Calculated properties

Task: estimate the transition-state theory on r2SCAN+rVV10 result for the reaction MoCl5 → MoCl4* + Cl* on hydroxylated m-HfO2(-111) (2.3 terminal OH/nm², 2.3 bridging OH/nm²) (1.31 nm² slab cell, gas phase at 10 Pa) (remark: this method missed its lab check on sticking probabilities; a higher saddle may lie on the way; an unconfirmed saddle; from a constrained structure, not a true saddle; other bonds change too; the saddle covers only part of the step; the saddle may be that of another motion).
Answer: decadic logarithm of the reverse reaction rate constant, k in s⁻¹, at 250 °C 5.3

Q: What does transition-state theory on r2SCAN+rVV10 give for the reaction C8H18O3P* + H2 → OctPO3H2 + H* at a full inhibitor layer of octylphosphonic acid (bound by OctPO3H2 + NH2* → PC8H18O3* + NH3; 4.3 per nm²) on amorphous Si3N4 with 4.3 NH2 and 4.3 NH per nm² (1.16 nm² cell, gas at 10 Pa) (remark: this method missed its lab check on layers' densities and losses; its edge-sharing tetrahedra may be unusually reactive; one patch of a glass that a learned potential made; the slab has a lower form)?
A: The decadic logarithm of the reverse reaction rate constant, k in s⁻¹, at 250 °C is -1.3, the Arrhenius desorption energy E_des of the gaseous product, T = 250 °C is 2.13 eV, the log10(A_des / s⁻¹) for the gaseous product at 250 °C is 20.8, the log10 of the rate coefficient for desorption of the gaseous product in s⁻¹ at 250 °C is 0.3 and the lg of the reactive collision probability at the surface at 250 °C is -27.9.

Q: What does transition-state theory on r2SCAN+rVV10 give for the reaction CoCp2 → C10H9Co* + H* (by C-H scission, and then H2O leaves to the gas, taking the surface's OH with it; CoCp2 = bis(cyclopentadienyl)cobalt) on disordered RuO2/Ru(0001) with 3.8 OH nm⁻², a stand-in for ruthenium's native oxide (1.57 nm² slab cell, gas phase at 10 Pa) (remark: this method missed its lab check on sticking probabilities; one patch of a glass that a learned potential made)?
A: The decadic logarithm of the reverse reaction rate constant, k in s⁻¹, at 250 °C is 9.5 and the lg of the reactive collision probability at the surface at 250 °C is 0.0.

Q: What does transition-state theory on HSE06-D3(BJ)//r2SCAN+rVV10 give for the reaction N-H* + MoCl5 → N-MoCl4* + HCl on Si(100)-(2×1), with one NH2 and one H on each dimer, and every NH2 on the same side of the row (1.18 nm² cell, gas at 10 Pa) (remark: r2SCAN+rVV10 missed its lab check on sticking probabilities; a higher saddle may lie on the way; other bonds change too; the adsorbed by-product has given its proton to another atom; the saddle covers only part of the step; the saddle may be that of another motion)?
A: The decadic logarithm of the reverse reaction rate constant, k in s⁻¹, at 250 °C is 4.8.

Q: What does transition-state theory on HSE06-D3(BJ)//r2SCAN+rVV10 give for the reaction O-H* + Hf(NMe2)4 → O-Hf(NMe2)3* + HNMe2 (with further changes of bonds; Hf(NMe2)4 = tetrakis(dimethylamido)hafnium) on GaN(0001) with a mixed 3:1 OH:H2O termination, one group on every top Ga atom (1.05 nm² slab cell, gas phase at 10 Pa) (remark: r2SCAN+rVV10 missed its lab check on sticking probabilities; a lower path may exist; a lower, reacted state exists; other bonds change too; the polar slab has an unscreened field; the slab has a lower form)?
A: The decadic logarithm of the reverse reaction rate constant, k in s⁻¹, at 250 °C is -0.3.

Task: estimate the transition-state theory on r2SCAN+rVV10 result for the reaction Ru(EtCp)2 → C14H17Ru* + H* (by C-H scission; Ru(EtCp)2 = bis(ethylcyclopentadienyl)ruthenium) on pristine Cu(110) (1.08 nm² slab cell, gas phase at 10 Pa) (remark: this method missed its lab check on sticking probabilities).
Answer: decadic logarithm of the reverse reaction rate constant, k in s⁻¹, at 250 °C 2.5 and lg of the reactive collision probability at the surface at 250 °C -0.1

Q: What does transition-state theory on rev-vdW-DF2//r2SCAN+rVV10 give for the reaction C8H11O3Si* + H2 → C8H12O3Si + H* at a full inhibitor layer of trimethoxy(phenyl)silane (bound by SiPh(OMe)3 + H* → SiC8H11O2* + CH4O; 1.8 per nm²) on amorphous Al2O3 with 7.2 OH per nm² (1.11 nm² cell, gas at 10 Pa) (remark: r2SCAN+rVV10 missed its lab check on layers' densities and losses; crowded by its periodic images; one patch of a glass that a learned potential made; other bonds change too; the slab has a lower form; with estimated vibrations)?
A: The decadic logarithm of the reverse reaction rate constant, k in s⁻¹, at 250 °C is 10.2.

Q: What does transition-state theory on optB88-vdW//r2SCAN+rVV10 give for the reaction [C6H6N]* + GaCl3 → Cl* + [C6H6N]GaCl2 at a full inhibitor layer of aniline (bound by aniline → C6H6N* + ½ H2; 4.5 per nm²) on bare TiN(100) (1.78 nm² cell, gas at 10 Pa) (remark: not checked against measurements; an unconfirmed saddle; with estimated vibrations)?
A: The decadic logarithm of the reverse reaction rate constant, k in s⁻¹, at 250 °C is 8.3 and the lg of the reactive collision probability at the surface at 250 °C is -11.5.

Task: estimate the transition-state theory on r2SCAN+rVV10 result for the reaction [C2H2O2]H* + RuO4 → [C2H2O2]ORuO2(OH)* at a full inhibitor layer of acetic acid (bound by AcOH → C2H3O2* + ½ H2; 7.6 per nm²) on pristine Ru(0001) (1.57 nm² slab cell, gas phase at 10 Pa) (remark: not checked against measurements; each molecule is taken to wait as the bound ion; from a constrained structure, not a true saddle; with estimated vibrations).
Answer: decadic logarithm of the reverse reaction rate constant, k in s⁻¹, at 250 °C -0.4

Task: estimate the transition-state theory on rev-vdW-DF2//r2SCAN+rVV10 result for the reaction C6H6N* + H2 → aniline + H* at a full inhibitor layer of aniline (bound by aniline → C6H6N* + H*; 4.5 per nm²) on clean C54-TiSi2(001) surface (1.57 nm² slab cell, gas phase at 10 Pa) (remark: r2SCAN+rVV10 missed its lab check on layers' densities and losses; other bonds change too; the slab has a lower form).
Answer: decadic logarithm of the reverse reaction rate constant, k in s⁻¹, at 250 °C 4.1, Arrhenius desorption energy E_des of the gaseous product, T = 250 °C 1.50 eV and log10 of the rate coefficient for desorption of the gaseous product in s⁻¹ at 250 °C 3.6

Q: What does transition-state theory on rev-vdW-DF2//r2SCAN+rVV10 give for the reaction C3H7Si* → C3H7* + Si* at a full inhibitor layer of trichloro(propyl)silane (bound by Si(nPr)Cl3 → SiC3H7* + 3 Cl*; 2.0 per nm²) on pristine Mo(110) (1.54 nm² periodic slab model) (remark: r2SCAN+rVV10 missed its lab check on layers' densities and losses; other bonds change too; the products may lie far above their lowest places; with estimated vibrations)?
A: The decadic logarithm of the reverse reaction rate constant, k in s⁻¹, at 250 °C is 8.3.

Q: What does transition-state theory on r2SCAN+rVV10 give for the reaction MoCl5 → MoCl4* + Cl* on bare cubic TaN(100), distorted (1.54 nm² cell, gas at 10 Pa) (remark: this method missed its lab check on sticking probabilities; from a constrained structure, not a true saddle; the ideal slab's distortion is peculiar to this cell; with estimated vibrations)?
A: The decadic logarithm of the reverse reaction rate constant, k in s⁻¹, at 250 °C is 1.7.

Task: estimate the transition-state theory on optB88-vdW//r2SCAN+rVV10 result for the reaction Mo(CO)3(cht·H)* + H2 → MoH(CO)3* + cht·H2 on amorphous WO3 with 4.1 OH per nm² (a model of tungsten's native oxide), carrying the product of O-H* + Mo(cht)(CO)3 → O-Mo(CO)3(cht·H)* (1.46 nm² slab cell, gas phase at 10 Pa) (remark: not checked against measurements; a higher saddle may lie on the way; one patch of a glass that a learned potential made; other bonds change too; the precursor's own reaction is doubtful).
Answer: decadic logarithm of the reverse reaction rate constant, k in s⁻¹, at 250 °C 1.0

Task: estimate the transition-state theory on rev-vdW-DF2//r2SCAN+rVV10 result for the reaction C5H15N2Si* → CH3* + C4H12N2Si* at a full inhibitor layer of tris(dimethylamino)(methyl)silane (bound by SiMe(NMe2)3 → SiC5H15N2* + C2H6N*; 1.3 per nm²) on pristine W(110) (1.48 nm² periodic slab model) (remark: r2SCAN+rVV10 missed its lab check on layers' densities and losses; a higher saddle may lie on the way; the products may lie far above their lowest places; with estimated vibrations).
Answer: decadic logarithm of the reverse reaction rate constant, k in s⁻¹, at 250 °C 12.3

Task: estimate the transition-state theory on rev-vdW-DF2//r2SCAN+rVV10 result for the reaction Ru(cymene)(chd·H)* + H2 → Ru(chd·H)(H2)* + cymene (with further changes of bonds) on a-SiO2 (4.1 OH nm⁻²) bearing O-Ru(cymene)(chd·H)* from O-H* + Ru(cymene)(chd) → O-Ru(cymene)(chd·H)* (1.45 nm² slab cell, gas phase at 10 Pa) (remark: not checked against measurements; a lower path may exist; one patch of a glass that a learned potential made; other bonds change too; the precursor's own reaction is doubtful; the saddle covers only part of the step; the slab has a lower form; with estimated vibrations).
Answer: decadic logarithm of the reverse reaction rate constant, k in s⁻¹, at 250 °C 8.6

Q: What does transition-state theory on HSE06-D3(BJ)//r2SCAN+rVV10 give for the reaction N-H* + MoCl5 → N-MoCl4* + HCl on amorphous Si2N2O with 1.7 NH2, 3.4 OH and 3.4 NH per nm² (1.18 nm² cell, gas at 10 Pa) (remark: r2SCAN+rVV10 missed its lab check on sticking probabilities; its edge-sharing tetrahedra may be unusually reactive; one patch of a glass that a learned potential made; the adsorbed by-product has given its proton to another atom; the slab has a lower form; with estimated vibrations)?
A: The decadic logarithm of the reverse reaction rate constant, k in s⁻¹, at 250 °C is 1.0.

Task: estimate the transition-state theory on HSE06-D3(BJ)//r2SCAN+rVV10 result for the reaction MoOCl3* + H2 → MoHOCl2* + HCl on MoOCl4-reacted AlN(0001) (N-H* → N-MoOCl3*, HCl byproduct) with an initial termination of NH2 on 3/4 and NH3 on 1/4 of the top Al sites (1.00 nm² slab cell, gas phase at 10 Pa) (remark: not checked against measurements; the polar slab has an unscreened field; the precursor's own reaction is doubtful).
Answer: decadic logarithm of the reverse reaction rate constant, k in s⁻¹, at 250 °C 7.1, Arrhenius desorption energy E_des of the gaseous product, T = 250 °C 0.35 eV, log10 of the rate coefficient for desorption of the gaseous product in s⁻¹ at 250 °C 11.7 and lg of the reactive collision probability at the surface at 250 °C -11.2

Task: estimate the transition-state theory on rev-vdW-DF2//r2SCAN+rVV10 result for the reaction MoO2Cl2 → MoO2Cl* + Cl* at a full inhibitor layer of aniline (bound by aniline + OH* → C6H6N* + H2O; 3.6 per nm²), less one molecule per cell, on wurtzite CoO(0001) with 5.7 bridging OH per nm² (a model of cobalt's native oxide) (1.40 nm² cell, gas at 10 Pa) (remark: not checked against measurements; from a constrained structure, not a true saddle; its electronic state is in doubt; other bonds change too; the constraint may raise the top; this method nearly closes the oxide's gap; with estimated vibrations).
Answer: decadic logarithm of the reverse reaction rate constant, k in s⁻¹, at 400 °C 5.2

Q: What does transition-state theory on optB88-vdW//r2SCAN+rVV10 give for the reaction Ru(dmpd)* + H2 → RuH* + Hdmpd on Cu2O(100) with 5.6 bridging OH per nm² (a model of copper's native oxide), carrying the product of O-H* + Ru(dmpd)2 → O-Ru(dmpd)* + Hdmpd (1.43 nm² slab cell, gas phase at 10 Pa) (remark: not checked against measurements; a spin crossing wasn't calculated; the precursor's own reaction is doubtful; the reference surface relaxed to a lower form)?
A: The decadic logarithm of the reverse reaction rate constant, k in s⁻¹, at 250 °C is 11.5.

Q: What does transition-state theory on optB88-vdW//r2SCAN+rVV10 give for the reaction [C4H9S]* + MoCl5 → Cl* + [C4H9S]MoCl4 at a full inhibitor layer of butanethiol (bound by BuSH → C4H9S* + H*; 4.4 per nm²) on bare NiSi(010) surface, indexed in Pnma with b as the shortest axis (1.13 nm² slab cell, gas phase at 10 Pa) (remark: not checked against measurements; each molecule is taken to wait as the bound ion; from a constrained structure, not a true saddle; other bonds change too; the products lie above the transition state; the slab has a lower form; with estimated vibrations)?
A: The decadic logarithm of the reverse reaction rate constant, k in s⁻¹, at 400 °C is 5.0.

Task: estimate the transition-state theory on optB88-vdW//r2SCAN+rVV10 result for the reaction O-H* + MoF6 → O-MoF5* + HF (with that O pulled off the surface in the product's settled form) on amorphous InGaZnO4 with 6.9 OH per nm² (1.16 nm² cell, gas at 10 Pa) (remark: r2SCAN+rVV10 missed its lab check on sticking probabilities; a lower, reacted state exists; one patch of a glass that a learned potential made; other bonds change too; the slab has a lower form; with estimated vibrations).
Answer: decadic logarithm of the reverse reaction rate constant, k in s⁻¹, at 250 °C 7.4 and lg of the reactive collision probability at the surface at 250 °C 0.0